Calculated properties

SnS-type monolayer of Sn₂SeTe (Sn and Se above, Sn and Te below), relaxed from a polar initial structure
functional: r2SCAN+rVV10
remark: not checked against measurements
lattice constant along the armchair direction: 4.627 Å
zigzag lattice parameter a_zz: 4.335 Å
thickness from atomic positions (z_max − z_min): 2.87 Å
armchair component of the polar cation displacement: 0.346 Å
in-plane 2D electric polarization: 291 pC/m
electrostatic potential difference (top vacuum minus bottom vacuum): 0.015 V